DFT results

- ZrSi2 (Cmcm, orthorhombic), Mg diffusion via vacancies, substitutional on the Si site, bound to V_Si, lattice parameters c < a < b: optB86b-vdW on r2SCAN geometries (remark: not checked against measurements) E_b(solute–vacancy), with E_b > 0 for attraction -0.13 eV
- Ru2Al3 (I4/mmm, tetragonal), Be diffusion via vacancies, replacing ruthenium, with a ruthenium-site vacancy as its partner: DFT-r2SCAN (remark: not checked against measurements) E_b(solute–vacancy), with E_b > 0 for attraction 0.42 eV
- RhSi (Pnma, orthorhombic), Fe diffusion via vacancies, Rh-site species + V_Rh pair, cell setting with b < a < c: DFT-r2SCAN (remark: not checked against measurements) E_b(solute–vacancy), with E_b > 0 for attraction 0.20 eV